Calculated properties

1. TiMoC in R3m: DFT (PBEsol) N(E) within ~0.4 eV of EF 0.732 states/eV per atom